Computed values

Compound	System	Method	Remark	Result
InAs (F-43m) with S on 1.56% of the As sites (2.8×10²⁰ cm⁻³)	periodic array of neutral dopants, at the undoped r2SCAN+rVV10 lattice, no spin-orbit coupling	TASK on r2SCAN geometries	not checked against measurements; the sampled k-points may miss some valleys	Fermi energy measured from the bottom of the conduction band 1.137 eV
O-site-doped ZnO (P63mc, [Br]/([Br]+[O]) = 2.78%, N_Br = 1.2×10²¹ cm⁻³)	non-SOC calculation, ordered array of neutral impurities, host at its undoped r2SCAN lattice constants	DFT (r2SCAN)	not checked against measurements	rigid-band Fermi level above the CBM of the pristine host at the same electron density 1.216 eV; D(EF) for rigid bands of the pure host at matched electron density 2e+21 per eV per cm³
cubic In2O3 (space group Ia-3) in which Ta replaces 3.12% of the In atoms (9.5×10²⁰ cm⁻³)	charge-neutral periodic doping, site bonded to 6 oxygen atoms, cell fixed to the undoped r2SCAN lattice, dopant site symmetry 2, no spin-orbit interaction	TASK on r2SCAN geometries	not checked against measurements; another form is close in energy, and other methods may prefer it	height of the Fermi level above the conduction band bottom in the undoped crystal with the same free-electron density and a uniform neutralising background 1.612 eV
hexagonal SiC (4H, P6₃mc) with 1.3×10²¹ N atoms/cm³ occupying 2.78% of the C positions	ordered array of neutral impurities on hexagonal (h) sites, 4 nearest-neighbor Si, pure host's r2SCAN lattice, local symmetry 3m, spin-orbit coupling neglected	LAK on r2SCAN geometries	not checked against measurements; another form is close in energy, and other methods may prefer it	height of the Fermi level above the conduction band bottom in the undoped crystal with the same free-electron density and a uniform neutralising background 0.372 eV